{"compound": "corundum (aluminum oxide)", "system": "C–N complex (C_O–N_O), charge +2, spin 1/2, about C1 symmetry, nucleus: Al with 5 O at 1.86 to 2.00 Å and 1 N at 1.96 Å, 2.86 Å from the atom with the most spin", "method": "PBEsol on HSE06 geometries", "remark": "the isotropic part lacks core polarization", "isotropic component of the aluminum-27 hyperfine interaction [MHz]": 33.7, "axial hyperfine coupling constant b of ²⁷Al with A∥ = a + 2b [MHz]": 2.44}
{"compound": "aluminum nitride", "system": "O–vacancy complex (O_N–V_Al), charge +1, spin 3/2, about Cs symmetry, nucleus: Al with 4 N at 1.88 to 1.90 Å, 1.9 Å from the atom with the most spin, mean of 2 alike", "method": "r²SCAN on HSE06 geometries", "remark": "a state with opposed spins is lower; the ground state is unsure; the isotropic part lacks core polarization", "isotropic component of the aluminum-27 hyperfine interaction [MHz]": -9.24, "axial hyperfine coupling constant b of ²⁷Al with A∥ = a + 2b [MHz]": 0.37}
{"compound": "sinoite (disilicon dinitride oxide)", "system": "Al incorporated on the Si sublattice, charge +1, spin 1, about C1 symmetry, nucleus: Al with 1 O at 1.67 Å and 3 N at 1.79 to 1.90 Å, part of the defect, 1.88 Å from the atom with the most spin", "method": "r²SCAN on HSE06 geometries", "remark": "the isotropic part lacks core polarization", "isotropic component of the aluminum-27 hyperfine interaction [MHz]": -21.1, "axial hyperfine coupling constant b of ²⁷Al with A∥ = a + 2b [MHz]": -0.30}